Simulation summary

| compound | case | method | remark | E_vac − E_VBM [eV] |
|---|---|---|---|---|
| BiSbSeTe2 | 2D sheet, 2L, parallel, top-layer Te over bottom-layer Sb | HSE03 | doubtful | 5.18 |
| SnSb2Te4 | 2D sheet, untwisted bilayer, Te over a subsurface Te site of the other layer | PBE | - | 4.66 |
| GaSe | 2D sheet, bilayer, parallel stacking, Se over Se | r²SCAN+D3(BJ) | - | 5.83 |
| MoS2 | 2D sheet, 180°-twisted bilayer, S-on-S stacking | PBE+D3(BJ) | - | 5.69 |
| InS | sheet | LDA | - | 6.56 |
| ZrSSe | 2D sheet, 2L, parallel, top-layer S over bottom-layer Se | optB88-vdW | doubtful | 6.05 |
| Al2SeS | 2D sheet, 2L, parallel, top-layer Se over bottom-layer Al | revPBE+D3(BJ) | doubtful | 5.81 |
| WS2 | 2D sheet, 2L, parallel, top-layer S over bottom-layer W | optB88-vdW | doubtful | 5.58 |